Calculated properties

r²SCAN+rVV10 gives a gain peak (mostly the O-H stretch of weakly hydrogen-bonded OH bonded to Ga and In) in the infrared difference spectrum (after less before, reacting groups only, field normal to the surface, 20 cm-1 line width) of the step O-H* + O-SiMe2(NMe2)* → (O)2SiMe2* + HNMe2 (earlier: SiMe2(NMe2)2 binds at O-H and loses NMe2 as HNMe2) on a-InGaZnO<sub>4</sub> surface at a coverage of 6.9 OH/nm² (1.2 nm² cell) (remark: such values missed their lab check in r2SCAN+rVV10; one small patch, and a learned potential made the glass; the product may have lower forms) a harmonic wavenumber of 3690 cm-1.

PBEsol gives the band of the Si-O stretch of O bonded to Hf and Si (mixed with the Hf-O stretch of O bonded to Hf and Si; one mode per cell) at the reacting site before the step O-HfCl3* + iPrOH → O-HfCl2(OiPr)* + HCl (earlier: HfCl4 binds at O-H and loses Cl as HCl) on (101) surface of α-cristobalite SiO<sub>2</sub> with 4.9 Q³ silanols/nm² (1.6 nm² cell) (remark: such values missed their lab check in r2SCAN+rVV10) a harmonic wavenumber of 1009 cm-1.